DFT results

Measurements on ZrO2 (phase not stated) find a band gap of 5.8 eV (gate oxide).
Task: estimate the HSE06@PBE result for ferroelectric orthorhombic ZrO<sub>2</sub>.
Answer: calculated widest gap near the Fermi level 5.861 eV and calculated gap between filled and empty levels 5.861 eV

Task: estimate the r2SCAN result for Ba6GaBiO2 in P4/mmm.
Answer: lattice constant a 5.449 Å, lattice constant c 10.90 Å, density 5.823 g/cm³, mean distance to the nearest neighbour 2.936 Å and mean distance from Ba to its 2 nearest neighbours 2.728 Å

Q: What does PBEsol give for the (11-20) surface of Ga<sub>13</sub>C<sub>2</sub> (gallium carbide) in R-3m, rhombohedral (7.6 Å thick)?
A: The density of states within about 0.2 eV of the Fermi level is 0.275 states/eV per atom.

Q: What does SevenNet-l3i5 (machine-learned potential) give for ordered SrHf<sub>0.5</sub>Ti<sub>0.5</sub>O<sub>3</sub> in P4mm, tetragonal?
A: The elastic constant C44 is 73.16 GPa and the highest zone-centre vibration of the computed cell is 789.5 cm⁻¹.